Simulation summary

tetragonal LaPdNiGe$_{2}$ [P4/nmm, tetragonal], (100)-oriented surface, 4.2 Å film by SOGGA => surface energy per unit area 1.46 J m⁻²
orthorhombic GeSeTe [Pmm2, orthorhombic], 2D sheet, 2 layers by r2SCAN+D3(BJ) => average nearest-neighbor distance 2.467 angstrom, out-of-plane distance between the outermost atoms 9.105 angstrom, mean spacing of neighbouring layers 5.875 angstrom
hexagonal Ru$_{2}$Co [P$\bar{6}$m2, hexagonal], (11$\bar{2}$0)-oriented surface, 6.6 Å film by HSEsol => DOS within ~0.2 eV of E$_{F}$ 0.542 states/eV per atom, spin polarization around the Fermi energy -4.82 %, maximum local spin moment 2.248 Bohr magnetons
trigonal BaLaPd$_{2}$As$_{2}$ [P$\bar{3}$m1, trigonal] by BEEF-vdW => DOS within ~0.4 eV of E$_{F}$ 0.355 states/eV per atom
hexagonal Cu$_{3}$Ge [P6$_{3}$/mmc, hexagonal], (10$\bar{1}$1)-oriented surface, 12.2 Å film by DFT (PBEsol) => surface energy per unit area 1.43 J m⁻²
trigonal ZrPt$_{3}$S$_{2}$Se$_{6}$ [P3m1, trigonal], neutral Vac$_\text{Pt}$ defect (site 2 of 3), 36-atom cell by rev-vdW-DF2 => DOS within ~0.4 eV of E$_{F}$ 0.366 states/eV per atom
tetragonal In$_{4}$GaP$_{5}$ [I$\bar{4}$, tetragonal], (100)-oriented surface, 13.7 Å film by HSE06 hybrid DFT => E$_{vac}$ − E$_{VBM}$ 4.87 eV
cubic Ti$_{2}$MoCu [Fm$\bar{3}$m, cubic] by DFT (PBEsol) => formation energy from the elements -0.13 eV per atom
PdNi2Si3 [P4mm], Al substituting for Si (site 1 of 6), 1 in 24 by r2SCAN meta-GGA => DOS within ~0.4 eV of E$_{F}$ 0.256 states/eV per atom
CuAl2Se4 [P-42m] by HSE06 hybrid DFT => DOS within ~0.4 eV of E$_{F}$ 0.411 states/eV per atom
half-Heusler NbIrGe, neutral Li$_\text{i}$ defect, 24-atom cell by optB88-vdW (remark: doubtful) => M$_{tot}$ per cell 0.001 Bohr magnetons, maximum local spin moment 0.000 Bohr magnetons
PtNi3Si2 [P4mm] by OFR2 => DOS within ~0.4 eV of E$_{F}$ 0.246 states/eV per atom
trigonal Ca$_{2}$PbBr$_{6}$ [P$\bar{3}$1m, trigonal] by DFT (PBEsol) => computed lowest direct band-gap energy E$_{dir}$ 3.637 eV
monoclinic Au$_{5}$Sn$_{2}$Sb$_{2}$ [C2/m, monoclinic], neutral Sn$_\text{Sb}$ defect, 27-atom cell, from the pure elements by HSE06 hybrid DFT (remark: doubtful: it includes the strain energy of another functional's geometry) => E$_{f}$ -0.30 eV
hexagonal CaCo$_{3}$B$_{2}$ [P6/mmm, hexagonal], neutral C$_\text{i}$ defect, 36-atom cell, from the pure elements by HSE06 hybrid DFT (remark: doubtful: it includes the strain energy of another functional's geometry) => E$_{f}$ 2.60 eV
rhombohedral CoPt$_{2}$Ni$_{2}$ [R3m, rhombohedral] by BEEF-vdW => DOS within ~0.2 eV of E$_{F}$ 1.312 states/eV per atom, spin polarization around the Fermi energy -67.02 %, maximum local spin moment 1.846 Bohr magnetons